Calculated properties

GW (G0W0 from PBE) predicts that cubic TiAl3 (uniaxially strained by +1% along [110], zero transverse strain) has an electronic density of states near the Fermi level (within about 0.2 eV) of 0.624 states/eV per atom and a Fermi-surface average of v_F of 5.224 10⁵ m/s. HSEsol+SOC predicts that ZrVB4 (P6/mmm) (on the lattice of TaVB4) has an electronic density of states near the Fermi level (within about 0.2 eV) of 0.229 states/eV per atom. MACE-MPA-0 (machine-learned potential) gives alpha-V2O5 (Pmmn) (remark: doubtful: it relaxed to a cell whose proportions differ from the given one's by over 8%) a lowest q = 0 optical phonon frequency ν_opt (minus sign if imaginary) of 59.14 cm⁻¹. HSE06 gives Ta2Mo3 (R-3m) a lowest q = 0 optical phonon frequency ν_opt (minus sign if imaginary) of 155.9 cm⁻¹. PET-OMAD-S (machine-learned potential) predicts that Cd2Zn2Se3Te (Pm) (+6.75% shear strain between [001] and [010]) (remark: without LO-TO splitting) has an ω_max(Γ) of 208 cm⁻¹. PBEsol predicts that BiAlO3 (R-3) has a lowest q = 0 optical phonon frequency ν_opt (minus sign if imaginary) of 106.2 cm⁻¹. PBEsol predicts that Li2CaZnSb2 (P-4m2) has a B_0 of 37 GPa. PET-OMat-S+D3(BJ) (machine-learned potential) predicts that Cd3InAlS6 (R3m) (same cell size and shape as Zn3InAlS6) (remark: without LO-TO splitting) has an ω_max(Γ) of 439 cm⁻¹. DD-RSH-CAM gives ordered Mg0.5Zn0.5Te (P-4m2) (biaxially strained by +0.5% in the (100) plane) a calculated band gap E_g of 2.71 eV. LDA gives BeCu2Cl4 (I-42m) a m_e* of 0.35 m_e. HSE06 gives La5YMo2O12 (P1) (remark: not the ground state; doubtful) a direction-averaged hole mass m_h (harmonic mean) of 3.522 m_e. PBEsol predicts that Ta3RuCd2 (P4/mmm) has an elastic constant C33 of 206.2 GPa, an elastic constant C44 of 94.04 GPa, a VRH Poisson's ratio of 0.332, an isotropic aggregate V_P of 4.239 km s⁻¹, a speed of sound (shear waves, polycrystal) of 2.128 km s⁻¹ and a θ_D^el of 273.8 K.